With G0W0@r2SCAN, before the exciton, we obtain for cubic perovskite barium lithium hydride a calculated fundamental gap from G0W0 without electron–hole interaction of 4.26 eV.

With G0W0@r2SCAN, before the exciton, we obtain for molybdic anhydride (R3c) a calculated fundamental gap from G0W0 without electron–hole interaction of 4.07 eV.

With G0W0@r2SCAN, before the exciton, we obtain for monoclinic lanthanum orthovanadate a calculated fundamental gap from G0W0 without electron–hole interaction of 5.71 eV.

With G0W0@r2SCAN, before the exciton, we obtain for Cs3LaI4Br2 (P-4) a calculated fundamental gap from G0W0 without electron–hole interaction of 6.04 eV.

Calculations on CsCuCd2Se3 (cesium copper cadmium selenide) (Ama2) with G0W0@r2SCAN, before the exciton yield a calculated fundamental gap from G0W0 without electron–hole interaction of 0.35 eV.

Calculations on Mg2Ga2O5 (magnesium gallium oxide) (C2/m) with G0W0@r2SCAN, before the exciton yield a calculated fundamental gap from G0W0 without electron–hole interaction of 5.16 eV.

Calculations on Na6HSe2F (Fm-3m) with G0W0@r2SCAN, before the exciton yield a calculated fundamental gap from G0W0 without electron–hole interaction of 5.48 eV.

Calculations on Li2BaSnS4 (I-42m) with G0W0@r2SCAN, before the exciton yield a calculated fundamental gap from G0W0 without electron–hole interaction of 4.34 eV.